Simulation summary

Ba3FeTa2O9 (P-3m1)
functional: GGA-PBEsol
volume: 13 Å^3/atom

Rh2Pt3 (I4/mmm)
functional: PET-MAD-S 1.6 (machine-learned potential)
volume: 15 Å^3/atom

Ti4Rh4AsP3 (P-43m)
functional: r²SCAN
volume: 16 Å^3/atom

Bi4MoWO12 (Cm)
functional: r²SCAN
volume: 14 Å^3/atom

Zn3CdSSeTe2 (Amm2)
functional: Stillinger-Weber (force field)
volume: 26 Å^3/atom

Au5Cu (P-62m)
functional: GGA-PBEsol
volume: 16 Å^3/atom

MgZr3Ir2NiAl2 (Amm2)
functional: GGA-PBEsol
volume: 17 Å^3/atom

YFBr2 (Immm)
functional: rVV10
volume: 28 Å^3/atom

UCu2Ge2 (I4/mmm)
functional: CHGNet 0.3.0 (machine-learned potential)
volume: 17 Å^3/atom

TiNb5Ge2 (Amm2)
functional: HSE12s
volume: 17 Å^3/atom

InGa4AlSb6 (Cm)
functional: r2SCAN+D4
volume: 30 Å^3/atom

Ti6SiC2F6 (P-31m)
functional: rev-vdW-DF2
volume: 12 Å^3/atom

InBi2Se4 (Pbam)
functional: SG4
volume: 26 Å^3/atom

ZrMoSi (Pnma)
functional: GGA-PBEsol
volume: 17 Å^3/atom

TaCo4Ga3 (I4/mmm)
functional: GGA-PBEsol
volume: 12 Å^3/atom

Cs3InF4 (R3m)
functional: PET-MAD-S 1.6+D3(BJ) (machine-learned potential)
volume: 26 Å^3/atom

CsTlCu2Cl4 (I222)
functional: HSE
volume: 33 Å^3/atom

CaSn2Te3 (Immm)
functional: GGA-PBEsol
volume: 31 Å^3/atom

KInSe (Cmcm)
functional: GGA-PBEsol
volume: 31 Å^3/atom

SnGeSe3 (P21/c)
functional: rVV10
volume: 28 Å^3/atom

Ba2SrSi3O9 (R-3m)
functional: r²SCAN
volume: 11 Å^3/atom

Ba4Sn3SiGe4 (P1)
functional: GGA-PBEsol
volume: 30 Å^3/atom

ordered AgGaS0.5Se1.5 (C2)
functional: PET-OMat-S (machine-learned potential)
volume: 25 Å^3/atom

Ta4Nb4Cr12CoNi3 (C2/m)
functional: SevenNet-l3i5 (machine-learned potential)
volume: 14 Å^3/atom